1. YNiSn [Pnma], r2SCAN structure, axes b < a < c: HSE06 ρ₀λ product along a (constant mean free path approximation) 20.6 ×10⁻¹⁶ Ω m², product of bulk resistivity and electron mean free path for current along b, with constant mean free path 12.2 ×10⁻¹⁶ Ω m², ρλ along the c axis at constant λ 24.9 ×10⁻¹⁶ Ω m², resistivity times electron mean free path (same λ for all states, from the directional mean of the conductivity) 17.6 ×10⁻¹⁶ Ω m²
2. molybdenum digermanide (MoGe2) [Pnma, No. 62], at the r2SCAN equilibrium geometry, lattice constants ordered b < a < c: HSE06 (remark: its Fermi surface is small, so slight doping could change this greatly) ρ₀λ product along a (constant mean free path approximation) 158 ×10⁻¹⁶ Ω m², product of bulk resistivity and electron mean free path for current along b, with constant mean free path 188 ×10⁻¹⁶ Ω m², ρλ along the c axis at constant λ 191 ×10⁻¹⁶ Ω m², resistivity times electron mean free path (same λ for all states, from the directional mean of the conductivity) 178 ×10⁻¹⁶ Ω m²
3. LuAu4 [I4/m], r2SCAN structure: HSE06 ρ₀λ product along a (constant mean free path approximation) 16.7 ×10⁻¹⁶ Ω m², ρλ along the c axis at constant λ 15.5 ×10⁻¹⁶ Ω m², resistivity times electron mean free path (same λ for all states, from the directional mean of the conductivity) 16.3 ×10⁻¹⁶ Ω m²
4. potassium (K) [Fm-3m, No. 225], at the r2SCAN equilibrium geometry: r2SCAN ρλ at constant λ 23.0 ×10⁻¹⁶ Ω m²